formula  case  method  remark  Rh 3d5/2 binding energy (referenced to the Fermi level, calibrated to one measured line) [eV]  Rh 3d5/2 binding energy shift relative to the substrate peak [eV]  initial-state term of ΔEB(Rh 3d5/2) relative to the substrate line [eV]  core-hole screening contribution to the Rh 3d5/2 BE shift relative to the substrate signal [eV]
pristine rhodium (111) substrate  surface Rh atom (bonded to 9 Rh, and to Hf of the adsorbate; level with the adsorbate-free surface's top heavy atom) beside the adsorbed product of the step HfCl4 → HfCl3* + Cl*, at a coverage of 1.01/nm²  r²SCAN ΔSCF on r²SCAN+rVV10 geometries  its lab check passed, but had no case like this; the product may have lower forms  307.07  -0.15  -0.45  0.30